DFT results

## B19 WIr, +1.2% strain applied along the [001] axis
r²SCAN+D3(BJ) results
density of states within about 0.2 eV of the Fermi level: 0.612 states/eV per atom
energy relative to the unstrained cell: 3.375 meV/atom
uniaxial stress, positive in tension: 6.297 GPa

## B2 TiRu (space group Pm-3m, no. 221), shear strain of +2.25% between the [110] and [001] directions
DFT-LDA results
density of states within about 0.2 eV of the Fermi level: 0.262 states/eV per atom
mean Fermi velocity: 7.126 10⁵ m/s